Simulation summary

1. Rh(001)/LaAlO₃(112̄0) stack: r2SCAN+rVV10 (remark: this method failed a lab check: a work of adhesion's change between two substrates) ideal work of separation (W_sep) 1.72 J/m2, work of adhesion W_ad (at most 2γ_metal) 1.72 J/m2, Young contact angle θ_Y 116 degrees
2. SmSF(001) covered by cubic CdS(100): r2SCAN+rVV10 separation work 0.35 J/m2, shortest interatomic distance across the interface 2.72 angstrom, potential step due to the interface dipole 0.08 eV